Computed values

1. KNaGeAs₂ (#46), biaxially strained by -1% in the (001) plane: DFT-PBE E(ε) − E(0) 0.903 meV per atom, average of the two in-plane principal stresses (tension taken as positive) -0.464 GPa
2. Ti₃CoPd₂Ge₃ (#38), +0.5% [100] uniaxial strain: MACE-MPA-0 (machine-learned potential) E(ε) − E(0) 0.129 meV per atom, longitudinal stress in uniaxial tension (+) or compression (−) 0.567 GPa
3. CdSn₅O₆ (#25), biaxially strained by -1.5% in the (001) plane: PBE+D3(BJ) E(ε) − E(0) 3.896 meV per atom, average of the two in-plane principal stresses (tension taken as positive) -2.409 GPa
4. NaLaZr2O6 (Imm2), +2% uniaxial strain along [010]: PET-MAD-S 1.6 (machine-learned potential) E(ε) − E(0) 3.819 meV per atom, longitudinal stress in uniaxial tension (+) or compression (−) 4.458 GPa